DFT results

| crystal | functional | remark | valence band offset of the film with respect to the substrate [eV] | conduction band offset of the film with respect to the substrate [eV] |
|---|---|---|---|---|
| cubic LiCl (100)/trigonal MgBe$_{2}$N$_{2}$ (0001) heterojunction | r2SCAN+rVV10 with HSE06 band edges | - | -2.85 | -0.383 |
| rhombohedral Al$_{2}$O$_{3}$ (0001)/rhombohedral MoS$_{2}$ (0001) heterojunction | r2SCAN+rVV10 with HSE06 band edges | - | -1.64 | 5.14 |
| monoclinic BiO$_{2}$ (11$\bar{1}$)/cubic CdTe (110) heterojunction | r2SCAN+rVV10 with HSE06 band edges | - | -1.84 | -0.824 |
| P-3m1 TiS2(0001) on I41/amd HfSiO4(100) | r2SCAN+rVV10 with HSE06 band edges | - | 2.74 | -3.94 |
| cubic NaCl (100)/defect chalcopyrite ZnAl$_{2}$Se$_{4}$ (001) heterojunction, coincidence cell 2 | r2SCAN+rVV10 with HSE06 band edges | - | -3.81 | -0.352 |
| Cmcm NaAlF4(010) on R-3m LaSb5O12(10-14) | r2SCAN+rVV10 with HSE06 band edges | - | -2.14 | 2.45 |
| Fm-3m MgO(100) on F-43m YNiBi(100) | r2SCAN+rVV10 with HSE06 band edges | - | -3.70 | 2.77 |
| Pm-3m SrTiO3(100) on F-43m CuI(100) | r2SCAN+rVV10 with HSE06 band edges | - | -1.50 | -0.724 |
| Fm-3m LiF(100) on Pm-3m RbCaF3(100) | r2SCAN+rVV10 with HSE06 band edges | - | -0.0563 | 3.08 |
| cubic LiCl (100)/rhombohedral LiRhO$_{2}$ (0001) heterojunction | r2SCAN+rVV10 with HSE06 band edges | - | -2.25 | 2.26 |
| rock-salt MgO (100)/chalcopyrite ZnSnSb$_{2}$ (100) heterojunction | r2SCAN+rVV10 with HSE06 band edges | - | -1.71 | 4.62 |
| rhombohedral BaTiO$_{3}$ (11$\bar{2}$0)/cubic OsSi (110) heterojunction | r2SCAN+rVV10 with HSE06 band edges | - | -3.56 | -0.691 |
| P-3m1 SnS2(0001) on P-3m1 Hf2N2S(0001), fit 2 | r2SCAN+rVV10 with HSE06 band edges | - | -1.33 | -0.797 |
| TiO$_{2}$ (100) (P4$_{2}$/mnm)/rock-salt HoN (100) heterojunction | r2SCAN+rVV10 with HSE06 band edges | 4f levels left out | -2.93 | -0.387 |
| trigonal MgO$_{2}$H$_{2}$ (0001)/tetragonal MgF$_{2}$ (101) heterojunction | r2SCAN+rVV10 with HSE06 band edges | - | 4.49 | 1.40 |
| cubic LiBr (100)/cubic Si (100) heterojunction | r2SCAN+rVV10 with HSE06 band edges | - | -1.70 | 3.32 |
| trigonal CaMg$_{2}$N$_{2}$ (0001)/rhombohedral Al$_{2}$O$_{3}$ (0001) heterojunction | r2SCAN+rVV10 with HSE06 band edges | - | 4.41 | -0.478 |
| R-3c TeO3(01-12) on R-3c Ga2O3(01-12), fit 2 | r2SCAN+rVV10 with HSE06 band edges | - | -0.733 | -2.22 |
| cubic MgS (100)/pyroxene-type BiGaO$_{3}$ (010) heterojunction, coincidence cell 3 | r2SCAN+rVV10 with HSE06 band edges | - | -0.557 | 0.337 |
| cubic Mg$_{2}$Ge (110)/cubic Ge (110) heterojunction, coincidence cell 3 | r2SCAN+rVV10 with HSE06 band edges | - | -0.323 | -0.573 |
| rhombohedral Cs$_{2}$O (0001)/tetragonal Sr$_{4}$As$_{2}$O (001) heterojunction | r2SCAN+rVV10 with HSE06 band edges | - | 0.962 | 1.48 |
| Fm-3m CaO(100) on P21/m Zn3Mo2O9(101) | r2SCAN+rVV10 with HSE06 band edges | - | 0.711 | 1.62 |
| rhombohedral Ga$_{3}$PO$_{7}$ (11$\bar{2}$0)/cubic CdTe (110) heterojunction | r2SCAN+rVV10 with HSE06 band edges | - | -2.64 | 1.53 |
| P-3m1 SnS2(0001) on P-3m1 Ge2Sb2Te5(0001) | r2SCAN+rVV10 with HSE06 band edges | - | -2.08 | -0.132 |